DFT results

triclinic SbAsN2O2 [P1, no. 1]; MACE-MPA-0 (machine-learned potential); atomic volume 19.7 A^3/atom
monoclinic Ni-Sn-Bi compound NiSn6Bi [C2/m, no. 12], (110) facet, d_slab = 3.4 Å; SG4 (remark: doubtful); workfunction 4.38 eV
trigonal nickel copper tin antimonide (Ni6Cu3Sn2Sb) [P-3m1, no. 164]; PET-OMat-S (machine-learned potential); formation energy per atom -0.12 eV per atom
monoclinic Zr-Cu-Zn compound ZrCu9Zn2 [C2/m, no. 12], V_{Cu}^× (site 2 of 3), 36-atom host supercell; HISS; density of states N(E) averaged over approximately EF ± 0.4 eV 0.365 states/eV per atom
LiInW2O8 [C2/c], Na substituting for Li, 1 in 4; r2SCAN; substitutional energy 0.36 eV
hexagonal Mg-La-Pd-Au compound Mg3La3PdAu2 [P-62m, no. 189], (10-10) facet, d_slab = 6.7 Å; r2SCAN; surface energy 1.05 J/m2
Cu2ZnGeTe4 [I-4], In substituting for Zn, 1 in 4; r2SCAN; unit-cell edge length a 6.080 Å; unit-cell edge length c 12.05 Å; average distance from the dopant site to its 4 nearest neighbors 2.805 Å; change in average atomic volume 2.435 %
In3GaN4 [I-42m], neutral H interstitial, 32-atom cell, from the pure elements; SCAN+rVV10 (remark: doubtful: it includes the strain energy of another functional's geometry); defect formation energy 1.08 eV
monoclinic Lu2Hf4C3N3 [P2/m, no. 10]; r2SCAN; formation energy per atom -1.60 eV per atom
tetragonal Hf2Zr6AsP7 [P4/mmm, no. 123], distant dopant pair; PBEsol; density of states N(E) averaged over approximately EF ± 0.4 eV 0.439 states/eV per atom; pair interaction energy (negative = attractive) 0.080 eV
trigonal Mg-Pd-Zn compound Mg6Pd2Zn [P-3m1, no. 164]; PET-OMAD-S (machine-learned potential) (remark: without LO-TO splitting); maximum zone-center phonon frequency (no LO-TO splitting) 309 cm-1
cubic francium thallium aluminum fluoride (Fr2TlAlF6) [Fm-3m, no. 225], Zn_{Al}, 1 of 4 replaced; r2SCAN; unit-cell edge length a 9.108 Å; average distance from the dopant site to its 6 nearest neighbors 2.008 Å; change in average atomic volume -0.856 %
tetragonal Ti-Ni compound Ti3Ni2 [P4/mmm, no. 123]; AM05; theoretical electronic band gap 0.00 eV
rhombohedral La2AsTe [R-3m, no. 166], (10-10) facet, d_slab = 11.4 Å; r2SCAN+SOC (remark: doubtful: it includes the strain energy of another functional's geometry); surface energy 1.15 J/m2
orthorhombic Mg-Sc-Ni compound MgScNi [Cmcm, no. 63]; HSE06; theoretical electronic band gap 0.00 eV
monoclinic Pb4SSe3 [P21/m, no. 11], V_{Se}^× (site 3 of 3), 32-atom cell, μi = μi(pure element); PBEsol; defect formation energy 2.20 eV